Simulation summary

Q: What does DFT-LDA give for VSe2 (P63mc)?
A: The net spin moment is 0.18 μB per atom.

Task: estimate the optB88-vdW+SOC result for MnNi3S4 (P-43m) (on the lattice of ZnNi3S4).
Answer: calculated E_g 0.00 eV

Task: estimate the r²SCAN result for Sc10Sb3As5Te2 (Amm2).
Answer: mean atomic volume 23.1 A^3/atom

Task: estimate the r²SCAN result for the strontium copper hydride SrCuH4 (I4/mcm).
Answer: ρ 3.556 g cm⁻³, mean nearest-neighbor separation 1.749 Å, lattice parameter a 5.539 Å, cell length c 9.448 Å and average distance from the H site to its first coordination shell 1.608 Å